HSE06 predicts that CdNbIr2 (P4/mmm) has a lowest optical phonon at the zone centre (negative if imaginary) of 60.54 cm⁻¹.
PET-OMat-S (machine-learned potential) gives IrNiSi2 (Pmn21) a lowest optical phonon at the zone centre (negative if imaginary) of 94.27 cm⁻¹.
MACE-MPA-0 (machine-learned potential) gives HfZrPb (P4/nmm) (on the lattice of HfZrSn) a lowest optical phonon at the zone centre (negative if imaginary) of 48.11 cm⁻¹.
SevenNet-0 (machine-learned potential) gives Ca5Sb2OTe (P4/mmm) a lowest optical phonon at the zone centre (negative if imaginary) of 43.65 cm⁻¹.
HSE06 gives MgCd3SeTe3 (R3m) (+2.4% shear strain between [11-20] and [0001]) a lowest optical phonon at the zone centre (negative if imaginary) of 25.23 cm⁻¹.
WC gives hexagonal ZnTe (P63mc) (+3% biaxial strain in the (11-20) plane) a lowest optical phonon at the zone centre (negative if imaginary) of 42.26 cm⁻¹.
PBEsol predicts that MgZn2S3 (P3m1) (+1% biaxial strain in the (0001) plane, other dimensions held) has a lowest optical phonon at the zone centre (negative if imaginary) of 61.00 cm⁻¹.
In experiments on unstrained CsNO3 (hexagonal, P31), the refractive index is 1.55. PBEsol gives CsNO3 (Pmmn) (+2% biaxial strain in the (100) plane) a lowest optical phonon at the zone centre (negative if imaginary) of 41.99 cm⁻¹, a mean electronic relative permittivity of 2.492 and a long-wavelength refractive index (mean over directions) of 1.579.
PBEsol gives In2Te (Cmcm) (+1% biaxial strain in the (100) plane) a lowest optical phonon at the zone centre (negative if imaginary) of 13.75 cm⁻¹.
PBEsol gives NaLuSb2O6 (R3) a lowest optical phonon at the zone centre (negative if imaginary) of 101.2 cm⁻¹, a mean electronic relative permittivity of 5.297 and a long-wavelength refractive index (mean over directions) of 2.301.
SevenNet-0 (machine-learned potential) gives YHfCu2 (P4/mmm) a lowest optical phonon at the zone centre (negative if imaginary) of 73.92 cm⁻¹.
PBEsol gives CsBr (P63/mmc) a lowest optical phonon at the zone centre (negative if imaginary) of 40.38 cm⁻¹.
SevenNet-l3i5 (machine-learned potential) predicts that Sc2AuCu (Fm-3m) has a lowest optical phonon at the zone centre (negative if imaginary) of 23.41 cm⁻¹.
HSE06 predicts that LiVCoAl (F-43m) has a lowest optical phonon at the zone centre (negative if imaginary) of 230.1 cm⁻¹.
PBEsol predicts that NiIr7 (Fm-3m) has a lowest optical phonon at the zone centre (negative if imaginary) of 93.18 cm⁻¹.
PET-OMAD-S (machine-learned potential) gives AuInSn (P4/nmm) a lowest optical phonon at the zone centre (negative if imaginary) of 31.13 cm⁻¹.
r2SCAN gives LaNiO2 (P4/mmm) (-3% biaxial strain in the (100) plane) (remark: doubtful) a lowest optical phonon at the zone centre (negative if imaginary) of 108.7 cm⁻¹.
r2SCAN+D3(BJ) gives AsS2 (C2/m) (on the lattice of SbS2) a lowest optical phonon at the zone centre (negative if imaginary) of -151.7 cm⁻¹.
PBEsol gives MgWS4 (P2/c) (-3% biaxial strain in the (100) plane) a lowest optical phonon at the zone centre (negative if imaginary) of 17.31 cm⁻¹.
HSE06 predicts that HgZn3SSe3 (Cm) has a lowest optical phonon at the zone centre (negative if imaginary) of 32.94 cm⁻¹.
MACE-MPA-0 (machine-learned potential) gives MnFe2Co3 (P4/mmm) (+2.4% biaxial strain in the (110) plane) a lowest optical phonon at the zone centre (negative if imaginary) of 129.1 cm⁻¹.
r2SCAN predicts that Mg5CdZn4Sn2 (I4/mmm) (+0.8% biaxial strain in the (001) plane) has a lowest optical phonon at the zone centre (negative if imaginary) of 24.74 cm⁻¹.
HSE06+D3(BJ) gives CrIrSe (Cmcm) (on the lattice of CrIrTe) a lowest optical phonon at the zone centre (negative if imaginary) of 84.01 cm⁻¹.
r2SCAN gives Ag2AuTlTiO4 (P-42m) a lowest optical phonon at the zone centre (negative if imaginary) of -111.8 cm⁻¹.